First-principles data

## Y2Ga [Pnma, no. 62]
r²SCAN results
slope of ln(magnetic moment) vs. ln(volume): 0.37
bulk modulus: 57.2 GPa

## Y6CoNi [Pmc21, no. 26]
r²SCAN results
slope of ln(magnetic moment) vs. ln(volume): 3.27
bulk modulus: 51.7 GPa

## VFe6Si5 [Immm, no. 71]
r²SCAN results
slope of ln(magnetic moment) vs. ln(volume): 6.15
bulk modulus: 243 GPa

## YMn3Al9 [C2/m, no. 12]
r²SCAN results
slope of ln(magnetic moment) vs. ln(volume): 1.67
bulk modulus: 91.6 GPa